Calculated properties

GGA-PBEsol run on Zn4Mg4TeSe7 (space group Pm) finished: orientationally averaged effective hole mass (harmonic average) = 0.388 m_e, ΔH_mix relative to MgZnTe2 (Pm) and MgZnSe2 (Pm) = -4.601 meV atom⁻¹
BLYP run on Bi2YLa3Sb2 (space group Cmmm) finished: density of states within about 0.4 eV of the Fermi energy = 0.169 states/eV per atom
HISS+SOC run on AlGa3InSb5 (space group Cm), (0 1 0) surface, film 8.8 angstroms in thickness finished: E_vac − E_CBM = 3.8 eV
RS-DDH run on GdO2 (space group C2/m) finished: calculated maximum gap around the Fermi energy = 5.873 eV, calculated HOMO-LUMO gap = 5.873 eV, maximum local spin moment = 6.841 Bohr magnetons
PET-MAD-S 1.6 (machine-learned potential) run on PdHf2Ge2 (space group P4/mbm), (1 0 0) surface, film 6.5 angstroms in thickness finished: surface formation energy = 1.9 J/m²
GGA-PBEsol run on BiIn6Ti15As2 (space group Fmmm) finished: ΔH_f = -0.3 eV atom⁻¹
GGA-PBEsol run on RhCoAs2 (space group Pmn2_1) finished: volume per atom = 14 A^3/atom
HSE run on beta-TaNO, (1 1 0) surface, film 3.5 angstroms in thickness finished: mean nearest-neighbour distance = 1.910 angstrom, z_max − z_min of the slab's atomic positions = 2.387 angstrom, smallest interatomic separation = 1.866 angstrom